crystal	space group	case	experiment	method	remark	result
Li2MgTiO4	I-4m2	neutral Ti-on-Mg antisite defect (TiMg), supercell size: 40 atoms	-	B3LYP	-	calculated largest energy gap near the Fermi level 3.552 eV; calculated energy separation between the highest filled and lowest empty states 0.000 eV
alpha-nickel molybdate	-	Cr on the Ni site (CrNi) (site 2 of 2), sublattice concentration 1/4	undoped NiMoO4 (C2/m): band gap 2.2 eV	HSE03	-	calculated largest energy gap near the Fermi level 2.807 eV; calculated energy separation between the highest filled and lowest empty states 0.000 eV; net μ_spin per cell 8 μ_B; maximum local spin moment 2.468 μ_B
Ti2Pd2InSb	Fdd2	-	-	r²SCAN	-	calculated largest energy gap near the Fermi level 0.548 eV; calculated energy separation between the highest filled and lowest empty states 0.548 eV
InGa2AlAs4	I-4	neutral In interstitial (In_i), supercell size: 40 atoms	-	EV93	-	calculated largest energy gap near the Fermi level 0.767 eV; calculated energy separation between the highest filled and lowest empty states 0.000 eV
γ-tungsten(VI) oxide	-	Se on the W site (SeW) (site 2 of 2), sublattice concentration 1/8	undoped WO3 (P21/c): band gap 2.7 eV	DSH	-	calculated largest energy gap near the Fermi level 3.256 eV; calculated energy separation between the highest filled and lowest empty states 3.256 eV
CsMg3CdAs3	Pmm2	neutral missing Cs atom (VCs), supercell size: 32 atoms	-	HSE06	-	calculated largest energy gap near the Fermi level 1.787 eV; calculated energy separation between the highest filled and lowest empty states 0.000 eV
Cd2Zn2Se3Te	C2	As on the Te site (AsTe), sublattice concentration 1/4	-	HSE06	-	calculated largest energy gap near the Fermi level 1.541 eV; calculated energy separation between the highest filled and lowest empty states 0.000 eV
CdGa5Al5O16	Cm	neutral O vacancy (site 8 of 12), 27-atom cell	-	LDA	-	calculated largest energy gap near the Fermi level 2.301 eV; calculated energy separation between the highest filled and lowest empty states 2.301 eV
potassium indium tungstate	P-3m1	neutral missing O atom (VO) (1-fold site), supercell size: 36 atoms	-	HSE06	doubtful	calculated largest energy gap near the Fermi level 3.210 eV
Pt3TeSe5	-	Sb on the Te site (SbTe) in a sheet, sublattice concentration 1/4	-	HSE06	-	calculated largest energy gap near the Fermi level 1.313 eV; calculated energy separation between the highest filled and lowest empty states 0.000 eV
B2PAs	Cm	neutral As-on-P antisite defect (AsP), biaxially strained by +1.2% in the (10-10) plane ({211} in cubic notation), cell of 36 atoms	-	evGW0@PBEsol	-	calculated largest energy gap near the Fermi level 1.403 eV; calculated energy separation between the highest filled and lowest empty states 1.403 eV
In2Al2PSb3	P1	Bi substituting for Sb (site 2 of 3), 1 in 12	-	HSE06	-	calculated largest energy gap near the Fermi level 0.742 eV; calculated energy separation between the highest filled and lowest empty states 0.742 eV
Ba3Mn2WO9	P-3m1	neutral missing O atom (VO) (next to 1 Mn and 1 W), supercell size: 30 atoms	-	HSE06	doubtful: the moment doesn't fit the electron count, so bands are partly filled on this k-mesh	calculated largest energy gap near the Fermi level 0.228 eV; calculated energy separation between the highest filled and lowest empty states 0.000 eV; net μ_spin per cell 17.5 μ_B; maximum local spin moment 4.188 μ_B
In4GaAl3Sb8	R3m	neutral Ga-on-In antisite defect (GaIn) (site 1 of 2), supercell size: 32 atoms	-	r²SCAN	-	calculated largest energy gap near the Fermi level 0.399 eV; calculated energy separation between the highest filled and lowest empty states 0.399 eV
TeSe2	-	sheet	-	LDA	-	calculated largest energy gap near the Fermi level 1.503 eV; calculated energy separation between the highest filled and lowest empty states 1.503 eV
Pb2CdSnSe4	R-3m	-	-	SCAN0	-	calculated largest energy gap near the Fermi level 1.307 eV; calculated energy separation between the highest filled and lowest empty states 1.307 eV